compound & space group & case & functional & remark & ordinary weak-field Hall coefficient at 295 K (negative if electron-like) (field along a) [×10⁻¹⁰ m³/C] & ordinary weak-field Hall coefficient at 295 K (negative if electron-like) (field along c) [×10⁻¹⁰ m³/C] & ordinary weak-field Hall coefficient at 295 K (negative if electron-like) (averaged over directions) [×10⁻¹⁰ m³/C] \\
\hline
TaBe12 & I4/mmm & r2SCAN structure & r²SCAN+SOC + Boltzmann transport with a constant mean free path & the same calculation in r2SCAN missed its lab check & 1.72 & 2.14 & 1.86 \\
ScNiSn & P-62m & r2SCAN structure & HSE06 + Boltzmann transport with a constant mean free path & the same calculation in r2SCAN missed its lab check; so anisotropic that a polycrystal's value can lie far from the mean & 0.182 & 11.4 & 3.92 \\
YNi2Si2 & I4/mmm & r2SCAN structure & r²SCAN + Boltzmann transport with a constant mean free path & this method missed its lab check; the mean Hall coefficient's sign depends on the scattering that is assumed; the bands' parts of the mean Hall coefficient nearly cancel, so unequal scattering could change even its sign & 0.480 & -1.20 & -0.079 \\
MgZn2-type LuOs2 & - & r2SCAN structure & r²SCAN+SOC + Boltzmann transport with a constant mean free path & the same calculation in r2SCAN missed its lab check; a component's sign depends on the scattering that is assumed; so anisotropic that a polycrystal's value can lie far from the mean & -0.031 & -0.842 & -0.301 \\